Simulation summary

At the harmonic transition-state theory on optB88-vdW//rev-vdW-DF2 level, the decomposition of surface-bound SiHF to surface-bound SiF and hydrogen adatom on Mo(111) (remark: the same calculation in rev-vdW-DF2 missed its lab check on barriers) shows a log10 k_fwd (s⁻¹) at 200 °C of 11.7, a log10 k_fwd (s⁻¹) at 300 °C of 12.0, a log10 k_fwd (s⁻¹) at 400 °C of 12.2 and a 300 °C reverse rate constant per site at unit coverages, log10(k/s⁻¹) of 8.3.

At the HSE06+rVV10 on r2SCAN+rVV10 geometries level, isolated Ir atom on a suspended pristine 1H-WS2 monolayer (remark: the same calculation in r2SCAN+rVV10 missed its lab check) shows a binding energy at the most stable site, relative to the free atom (positive = bound) of 2.69 eV and an energy at the penetration transition state, referenced to the free atom of 0.85 eV.

At the transition-state theory on rev-vdW-DF2//r2SCAN+rVV10 level, the reaction H* + H* → H2(g) (recombinative desorption) with one atom from each of two neighbouring top atoms that aren't dimerised (SiH-H and GeH-H) on Si(001) surface with a 2×1 surface unit cell and H termination (surface supercell of 2.36 nm²) (remark: r2SCAN+rVV10 missed its lab check on barriers; a lower path may exist) shows a log10(k/s⁻¹) at 400 °C of -2.9, a log10(k/s⁻¹) at 600 °C of 0.9, a log10(k/s⁻¹) at 800 °C of 3.2 and a log10(k/s⁻¹) at 1000 °C of 4.9.

According to PBEsol on r2SCAN geometries, the (111) SESF in cubic Cu3Pd [No. 221] (1/3[-1-12] shear on each of two adjacent planes) (remark: the same calculation in r2SCAN missed its lab check) has a fault energy per unit area of 20.7 mJ/m².